DFT results

At the GGA-PBEsol level, the (100) face of ordered Rb0.5K0.5SbS2 [C2] (thickness t = 19.0 Å) shows an electron affinity (EA) of 3.16 eV.

At the rSCAN level, the (001) face of AlCsSe2 [C2/c] (thickness t = 5.5 Å) shows an electron affinity (EA) of 2.07 eV.

At the r²SCAN+rVV10 level, a 2D sheet of 2H-CdI2 [P-3m1] (layer count 2) shows an electron affinity (EA) of 3.81 eV.

At the r2SCAN meta-GGA level, the (11-20) face of BaBiK [P6_3/mmc] (thickness t = 12.1 Å) shows an electron affinity (EA) of 2.40 eV.

According to r²SCAN+rVV10, a 2D sheet of Mg3O8Sn5 [Cmm2] (layer count 2) (remark: doubtful) has an electron affinity (EA) of 3.54 eV.

At the r²SCAN+D4+SOC level, a 2D sheet of ClH2HgN [Pmma] (layer count 2) shows an electron affinity (EA) of 6.16 eV.

At the r2SCAN meta-GGA level, the (11-20) face of Na2O6TeZr [R-3] (thickness t = 8.3 Å) shows an electron affinity (EA) of 4.43 eV.

At the r2SCAN meta-GGA level, P_S (site 3 of 5) in a sheet of Mo3S5Te (1 in every 15 substituted) (remark: doubtful) shows an electron affinity (EA) of 5.13 eV.

According to DFT-LDA, the (10-10) face of BrCl2Cs3 [P-3m1] (thickness t = 12.8 Å) has an electron affinity (EA) of 2.06 eV.

At the TASK level, the (100) surface of KLiZnTe2 [C2/m] (12.0 Å film) shows an electron affinity (EA) of 1.11 eV.

At the HISS+SOC level, the (11-20) face of ordered Ga0.5Al0.5P0.75As0.25 [P3m1] (thickness t = 7.8 Å) shows an electron affinity (EA) of 3.54 eV.

At the r2SCAN meta-GGA level, the (010) face of M-type GdO4Ta (thickness t = 5.5 Å) shows an electron affinity (EA) of 3.33 eV.

According to HISS, the (101) face of CaF3Rb [P4/mbm] (thickness t = 14.5 Å) has an electron affinity (EA) of 1.42 eV.

At the optB86b-vdW level, a (11-20)-oriented slab of AlPSZn (thickness t ≈ 13 Å (ordered-cell indices), As substitution at the outermost P sites) shows an electron affinity (EA) of 4.12 eV.

At the HSE06+D3 level, a 2D sheet of BrHIY [R3m] (number of layers: 1) (remark: doubtful) shows an electron affinity (EA) of 2.49 eV.

According to r²SCAN+rVV10, the (110) face of CaMoO4 [I4_1/amd] (thickness t = 10.4 Å) has an electron affinity (EA) of 3.90 eV.